optPBE-vdW predicts that N(O) in Ni3O4 in I4_1/amd, No. 141 (site fraction 1/16) (remark: doubtful: the run may have ended in a false, metastable or unconverged electronic or spin state) has a density of states within about 0.4 eV of the Fermi energy of 0.613 states/eV per atom, a total magnetization of the cell of 0.016 μ_B and a largest atomic spin magnetic moment of 0.149 μ_B.
LDA gives Sn(Ga) in GaIn2Sb3 in C2/m, No. 12 (site fraction 1/4) a density of states within about 0.4 eV of the Fermi energy of 0.389 states/eV per atom.
GGA-PBEsol gives PdSnZr in Pnma, No. 62 a density of states within about 0.4 eV of the Fermi energy of 0.675 states/eV per atom.
HISS gives Cu(Pt) (next to 2 Ga, 8 Pt and 2 Y) in GaPt6Y in P4/mmm, No. 123 (site fraction 1/24) a density of states within about 0.4 eV of the Fermi energy of 0.372 states/eV per atom.
r²SCAN predicts that C3Nb2Zr2 in R3m, No. 160 has a density of states within about 0.4 eV of the Fermi energy of 0.466 states/eV per atom.
r²SCAN predicts that v(Ni)[0] in CaIrNi in C2/m, No. 12 (periodic cell with 36 atoms) has a density of states within about 0.4 eV of the Fermi energy of 0.673 states/eV per atom.
GGA-PBEsol predicts that N(i)[0] in AgCo4Hf in F-43m, No. 216 (periodic cell with 24 atoms) has a density of states within about 0.4 eV of the Fermi energy of 1.179 states/eV per atom, a spin polarisation of the electronic states near the Fermi level of -48.84 %, a total magnetization of the cell of 14.32 μ_B and a largest atomic spin magnetic moment of 1.264 μ_B.
r²SCAN predicts that Ge(Fe) (next to 8 Fe) in Fe11Si5 in Pm-3m, No. 221 (site fraction 1/22) has a density of states within about 0.4 eV of the Fermi energy of 0.569 states/eV per atom, a spin polarisation of the electronic states near the Fermi level of 27.39 %, a total magnetization of the cell of 20.88 μ_B and a largest atomic spin magnetic moment of 2.868 μ_B.
r2SCAN+SOC predicts that v(Cu)[0] in CuIr3 in C2/m, No. 12 (periodic cell with 36 atoms) has a density of states within about 0.4 eV of the Fermi energy of 0.890 states/eV per atom.
r2SCAN-L gives HfPt3Si4Y2 in P-4m2, No. 115 a density of states within about 0.4 eV of the Fermi energy of 0.333 states/eV per atom.
HSE predicts that In substituting for Cr in CrWN2 in Cm (1 in 8) has a density of states within about 0.4 eV of the Fermi energy of 0.100 states/eV per atom, a spin polarisation of the electronic states near the Fermi level of 2.81 %, a total magnetization of the cell of 4.099 μ_B and a largest atomic spin magnetic moment of 3.054 μ_B.
GGA-PBEsol predicts that a neutral Al-on-Ru antisite (site 1 of 2) in Ru2RhCo3Al6 in Pm (36-atom cell) has a density of states within about 0.4 eV of the Fermi energy of 0.340 states/eV per atom.